Calculated properties

| Formula | Case | Functional | Remark | Result |
|---|---|---|---|---|
| neon–gold neutral-atom pair in isolation | stationary Ne atom bombarded by Au at the stated lab energy, classical treatment, repulsive wall only, lowest state found | scalar-relativistic r2SCAN | not checked against measurements | nuclear contribution to the stopping cross section at 1076 eV 643 eV Å²; nuclear contribution to the stopping cross section at 3228 eV 1170 eV Å²; nuclear contribution to the stopping cross section at 10761 eV 2010 eV Å²; nuclear contribution to the stopping cross section at 32282 eV 2990 eV Å² |
| Y-doped polar orthorhombic Hf<sub>0.5</sub>Zr<sub>0.5</sub>O<sub>2</sub> (Pca2₁) with Y on 12.5% of cation sites and charge-compensating vacancies on 3.12% of O sites | 0 GPa, one Hf<sub>14</sub>Zr<sub>14</sub>Y<sub>4</sub>O<sub>62</sub> quasirandom supercell, lowest of the unconstrained ferroelectric switching paths found, 32 formula units | DFT-LDA | not checked against measurements | energy barrier to polarisation reversal, ΔE<sub>b</sub> 67.9 meV per formula unit |
| amorphous Al<sub>2</sub>O<sub>3</sub> surface with F at an areal density of 7.2 atoms/nm² | surface O atom (bonded to Al, and to Ta of the adsorbate; 0.5 Å above the adsorbate-free surface's top heavy atom) beside intact adsorbed TaCl5, at a coverage of 0.90/nm² | HSE06 ΔSCF on r2SCAN+rVV10 geometries | its lab check passed, but had no case like this; one small patch, and a learned potential made the glass; the surface is metastable, as it has a lower form; a bond of the surface opens | O 1s core-electron binding energy (CEBE) from the adsorbate-free substrate's vacuum level on a scale anchored to one measured line 537.39 eV; O 1s chemical shift referenced to the substrate's own O 1s line -0.33 eV |
| amorphous In-Ga-Zn oxide (In:Ga:Zn = 2:3:1) | Ga atom (neighbours O at 1.84, 1.85 and 1.96 Å; nearest metal Ga at 2.88 Å; 1.8 Å from the defect) with the most spin in its sphere at an O vacancy (charge +1; the missing O was bonded to 1 In and 2 Ga; nearest metals Ga at 1.8 Å, In at 2.3 Å, Ga at 2.6 Å, Ga at 3.4 Å and Ga at 3.8 Å) | LAK on r2SCAN geometries | not checked against measurements; a learned potential made the glass; the isotropic part lacks core polarization; this form is never the stable one in HSE06 | isotropic ⁶⁹Ga hyperfine interaction A<sub>iso</sub> 2542 MHz; gallium-69 principal hyperfine value of least magnitude 2472 MHz; intermediate-magnitude ⁶⁹Ga A-tensor principal component 2473 MHz; principal value of A(⁶⁹Ga) with the largest magnitude 2679 MHz |